Calculated properties

According to LAK on r2SCAN geometries, an In atom (bonded to 5 O; 3.30 Å from the defect) at an O vacancy (charge 0; the missing O was bonded to 4 In; nearest metals In at 1.8 Å, In at 2.0 Å, In at 2.4 Å, In at 2.6 Å and In at 3.3 Å) in amorphous In-Ga mixed oxide with a molar In-to-Ga ratio of 3:1 (remark: such values missed their lab check, which had only other elements; a learned potential made the glass; it may ionize in a larger cell) has a ¹¹⁵In quadrupole coupling C_Q (eQV_zz/h) of -284 MHz.
At the HSE06 on r2SCAN geometries level, an In atom (bonded to 6 O; 2.82 Å from the defect) at interstitial H (charge -1; as a hydroxyl; nearest metals Zn at 2.1 Å, Zn at 2.4 Å, In at 2.7 Å, In at 2.8 Å and In at 2.9 Å) in amorphous In-Zn mixed oxide with a molar In-to-Zn ratio of 2:1 (remark: such values missed their lab check, which had only other elements; a learned potential made the glass; it may ionize in a larger cell; metals trap two of the electrons, and in HSE06 such forms are almost never as stable as charge +1; the sign means little, as η is near 1) shows a ¹¹⁵In quadrupole coupling C_Q (eQV_zz/h) of -199 MHz.
According to r²SCAN, an In atom (bonded to 6 O; 3.85 Å from the defect) at an O vacancy holding one H (charge -1; as H on metal; the missing O was bonded to 1 In, 1 Ga and 1 Zn; nearest metals In at 1.9 Å, Ga at 2.0 Å, Zn at 2.4 Å, In at 2.5 Å and Ga at 3.0 Å) in amorphous InGaZnO_x (In/Ga/Zn molar ratio 3/2/1) (remark: such values missed their lab check, which had only other elements; a learned potential made the glass; it may ionize in a larger cell; metals trap two of the electrons, and in HSE06 such forms are almost never as stable as charge +1; includes a lasting rearrangement of the glass) has a ¹¹⁵In quadrupole coupling C_Q (eQV_zz/h) of -216 MHz and an electric field gradient asymmetry parameter of 0.78.
At the LAK on r2SCAN geometries level, an In atom (bonded to 4 O; 3.32 Å from the defect) at interstitial H (charge +1; as a hydroxyl; nearest metals In at 2.6 Å, In at 2.8 Å, In at 2.9 Å, In at 2.9 Å and In at 3.1 Å) in amorphous In-Zn mixed oxide with a molar In-to-Zn ratio of 5:1 (remark: such values missed their lab check, which had only other elements; a learned potential made the glass) shows a ¹¹⁵In quadrupole coupling C_Q (eQV_zz/h) of 183 MHz.
At the r²SCAN level, an In atom (bonded to 6 O; 3.64 Å from the defect) at an O vacancy holding two H (charge +2; as one H on metal and a hydroxyl; the missing O was bonded to 3 In; nearest metals In at 2.2 Å, In at 2.3 Å, In at 2.4 Å, In at 3.2 Å and In at 3.2 Å) in amorphous form of In2O3 (remark: such values missed their lab check, which had only other elements; a learned potential made the glass) shows a ¹¹⁵In quadrupole coupling C_Q (eQV_zz/h) of -206 MHz and an electric field gradient asymmetry parameter of 0.26.
At the HSE06 on r2SCAN geometries level, an In atom (bonded to 4 O; to 5 O without the defect; 3.96 Å from the defect) at interstitial H (charge +1; as a hydroxyl; nearest metals In at 2.6 Å, In at 2.6 Å, Zn at 2.7 Å, In at 2.8 Å and In at 3.3 Å) in amorphous In-Ga-Zn oxide (In:Ga:Zn = 10:1:1) (remark: such values missed their lab check, which had only other elements; a learned potential made the glass) shows a ¹¹⁵In quadrupole coupling C_Q (eQV_zz/h) of -319 MHz.
At the HSE06 on r2SCAN geometries level, an In atom (bonded to 3 O and 1 H; to 4 O without the defect; 1.88 Å from the defect) at an O vacancy holding one H (charge +1; as H on metal; the missing O was bonded to 2 In and 2 Zn; nearest metals Zn at 2.0 Å, In at 2.1 Å, In at 2.4 Å, Zn at 2.5 Å and Zn at 3.5 Å) in amorphous InGaZnO_x (In/Ga/Zn molar ratio 2/1/3) (remark: such values missed their lab check, which had only other elements; a learned potential made the glass) shows a ¹¹⁵In quadrupole coupling C_Q (eQV_zz/h) of 254 MHz.
At the r²SCAN level, an In atom (bonded to 5 O; 3.53 Å from the defect) at two interstitial H from a split H2 (charge 0; as one H on metal and a hydroxyl; the metals nearest to either H are In at 1.8 Å, Ga at 2.3 Å, In at 2.7 Å, In at 2.7 Å and In at 2.8 Å) in amorphous In-Ga oxide (In:Ga = 1:1) (remark: such values missed their lab check, which had only other elements; a learned potential made the glass) shows a ¹¹⁵In quadrupole coupling C_Q (eQV_zz/h) of -179 MHz and an electric field gradient asymmetry parameter of 0.79.
At the LAK on r2SCAN geometries level, an In atom (bonded to 5 O at 2.10 to 2.26 Å) in amorphous In-Ga mixed oxide with a molar In-to-Ga ratio of 1:2 (no defects, quench #6) (remark: such values missed their lab check, which had only other elements; a learned potential made the glass; the sign means little, as η is near 1) shows a ¹¹⁵In quadrupole coupling C_Q (eQV_zz/h) of -221 MHz.
At the HSE06 on r2SCAN geometries level, an In atom (bonded to 6 O; 3.24 Å from the defect) at an O vacancy holding one H (charge +1; as H on metal; the missing O was bonded to 2 In and 1 Ga; nearest metals In at 1.9 Å, Ga at 2.0 Å, In at 2.5 Å, In at 3.4 Å and In at 3.4 Å) in amorphous In-Ga oxide (In:Ga = 2:1) (remark: such values missed their lab check, which had only other elements; a learned potential made the glass) shows a ¹¹⁵In quadrupole coupling C_Q (eQV_zz/h) of -59 MHz.
At the LAK on r2SCAN geometries level, an In atom (bonded to 6 O; 2.36 Å from the defect) at an O vacancy (charge +2; the missing O was bonded to 1 In and 2 Ga; nearest metals Ga at 2.1 Å, Ga at 2.3 Å, In at 2.4 Å, Ga at 3.1 Å and Ga at 3.2 Å) in amorphous In-Ga mixed oxide with a molar In-to-Ga ratio of 1:5 (remark: such values missed their lab check, which had only other elements; a learned potential made the glass; includes a lasting rearrangement of the glass) shows a ¹¹⁵In quadrupole coupling C_Q (eQV_zz/h) of 284 MHz.
According to LAK on r2SCAN geometries, an In atom (bonded to 4 O; 3.70 Å from the defect) at an O vacancy (charge +2; the missing O was bonded to 2 In and 2 Zn; nearest metals Zn at 2.2 Å, In at 2.5 Å, Zn at 2.6 Å, In at 2.7 Å and Zn at 3.6 Å) in amorphous InGaZnO_x (In/Ga/Zn molar ratio 3/1/1) (remark: such values missed their lab check, which had only other elements; a learned potential made the glass) has a ¹¹⁵In quadrupole coupling C_Q (eQV_zz/h) of -142 MHz.
According to LAK on r2SCAN geometries, an In atom (bonded to 5 O; to 6 O without the defect; 2.85 Å from the defect) at interstitial H (charge +1; as a hydroxyl; nearest metals Ga at 2.5 Å, In at 2.7 Å, In at 2.9 Å, Zn at 3.1 Å and Ga at 3.1 Å) in amorphous InGaZnO_x (In/Ga/Zn molar ratio 2/3/1) (remark: such values missed their lab check, which had only other elements; a learned potential made the glass) has a ¹¹⁵In quadrupole coupling C_Q (eQV_zz/h) of 278 MHz.